DFT results

AlN(10-10), outermost Al atoms each bonded to one OH, outermost N atoms each bonded to one H, reaction O-H* + MoO2Cl2 → O-MoO2Cl* + HCl (first ligand exchange), surface supercell of 0.93 nm² by transition-state theory on HSE06-D3(BJ)//r2SCAN+rVV10 (remark: r2SCAN+rVV10 missed its lab check on barriers; the products lie above the transition state) → log10 of the surface reaction rate constant in s⁻¹, starting from the adsorbed state, at 100 °C 1.4, log10 of the surface reaction rate constant in s⁻¹, starting from the adsorbed state, at 200 °C 3.9, log10 of the surface reaction rate constant in s⁻¹, starting from the adsorbed state, at 300 °C 5.5, log10 of the surface reaction rate constant in s⁻¹, starting from the adsorbed state, at 400 °C 6.6
monoclinic ZrO2 (P21/c) alloyed with Gd and Ta at 12.5% and 12.5% of the metal sites, respectively, fully relaxed, single Zr24Gd4Ta4O64 SQS by DFT-PBEsol (remark: not checked against measurements) → ⟨ε∞⟩ 5.32